r2SCAN predicts that trigonal SrCa2CuSi2O8 [P-3m1] has an E_form of -2.9 eV per atom.
SOGGA gives tetragonal AuAg2S2 [I4/mmm] (remark: doubtful: it includes the strain energy of another functional's geometry) an E_form of 0.0 eV per atom.
HSE06 gives orthorhombic PtFeCo6 [Cmmm] (remark: doubtful) an E_form of -0.3 eV per atom.
r2SCAN predicts that monoclinic ordered ZrCuSi0.75Ge0.25 [Pm] has an E_form of -0.7 eV per atom.
HSE06 gives rhombohedral LaCr2AlO6 [R3] (remark: not the ground state) an E_form of -2.8 eV per atom.
PET-OMat-S (machine-learned potential) predicts that tetragonal Si13C [I-4m2] has an E_form of 0.1 eV per atom.
r2SCAN predicts that tetragonal LaPt2Pb2 [P4/nmm] has an E_form of -0.7 eV per atom.
PBEsol predicts that ScHfCu4Ga2 [P4/mmm] has an E_form of -0.2 eV per atom.